First-principles data

- low-density amorphous InGaZnO4 (4.75 g/cm³), O atom (bonded to 3 In; 3.05 Å from the defect) at interstitial H (charge +1; as a hydroxyl; nearest metals Zn at 2.4 Å, Ga at 2.5 Å, Ga at 2.6 Å, In at 2.8 Å and In at 3.0 Å): HSE06 on r2SCAN geometries (remark: such values missed their lab check; a learned potential made the glass; includes a lasting rearrangement of the glass) quadrupole coupling C_Q of ¹⁷O 5.89 MHz